SiS (Cmc21) ((010) biaxial strain, ε = +1%) was studied in rVV10, where its near-Fermi-level density of states (DOS, window half-width ≈ 0.2 eV) equals 0.026 states/eV per atom, its strain-induced change in total energy equals 1.678 meV atom⁻¹ and its direction-averaged in-plane stress σ_ip (positive for tension) equals 1.150 GPa.
Within r²SCAN, Mn3PdPt2Ni6 (C2/m) is found to have a near-Fermi-level density of states (DOS, window half-width ≈ 0.4 eV) of 0.636 states/eV per atom, a DOS spin polarization near E_F of -29.46 %, a highest Γ-point phonon frequency of the simulation cell of 276.1 cm-1, a largest atomic spin magnetic moment of 3.842 μB and an enthalpy of mixing ΔH_mix from the P4/mmm end members MnPtNi2 and MnPdNi2 of -1.798 meV atom⁻¹.